Calculated properties

At the r2SCAN level, Li4Ru (I4/mmm) shows a net magnetization of 0.0 Bohr magnetons per atom.
According to r2SCAN+rVV10, AlB2Ti2 (P-6m2) has a net magnetization of 0.0 Bohr magnetons per atom.
At the vdW-DF3-opt2 level, SnTeZr (P4/nmm) shows a net magnetization of 0.0 Bohr magnetons per atom.
At the r2SCAN+rVV10 level, NaLaS2 (R-3m) shows a net magnetization of 0.0 Bohr magnetons per atom.